Calculated properties

With MACE-MPA-0 (machine-learned potential), we obtain for PtTa5 in C2/m a bulk elastic modulus of 237 GPa.
Calculations on Ni2RhFe in I4/mmm with PET-OMat-S (machine-learned potential) yield a bulk elastic modulus of 161 GPa.
With PET-OMat-S (machine-learned potential), we obtain for Au2Pd2Lu in C2/m a bulk elastic modulus of 125 GPa.
Calculations on AlIn2NAs2 in P3m1 with PET-MAD-S 1.6 (machine-learned potential) yield a bulk elastic modulus of 76 GPa.
Calculations on InCuAgY in F-43m with PBEsol yield a bulk elastic modulus of 93 GPa.
With PBEsol, we obtain for Li4CuNCl2 in Immm a bulk elastic modulus of 41 GPa.
With PET-OMat-S (machine-learned potential), we obtain for MgPt2Al in I4/mmm a bulk elastic modulus of 156 GPa.
Calculations on Zn2CaRb2Se3S in Cm with PBEsol yield a bulk elastic modulus of 28 GPa.
Calculations on Nb2MgCa3N6 in P1 with SevenNet-0 (machine-learned potential) yield a bulk elastic modulus of 114 GPa.
With PET-OMat-S (machine-learned potential), we obtain for SnNi2Sb in Pbcm a bulk elastic modulus of 113 GPa.
Calculations on BaLi2As2 in I4/mmm with vdW-DF-cx yield a bulk elastic modulus of 41 GPa.
With PET-MAD-S 1.6 (machine-learned potential), we obtain for SrMg4AgZn2 in R-3m a bulk elastic modulus of 36 GPa.
Calculations on ordered Ta0.5Nb0.5Ni in Imma with HSE06 yield a bulk elastic modulus of 220 GPa.
With PBEsol, we obtain for Ni2Ru2Mo in I4mm a bulk elastic modulus of 280 GPa.
Calculations on AlTiLaGe2 in I-4m2 with PBEsol yield a bulk elastic modulus of 93 GPa.
Calculations on SnTiHfS6 in Cm with PET-MAD-S 1.6+D3(BJ) (machine-learned potential) yield a bulk elastic modulus of 36 GPa.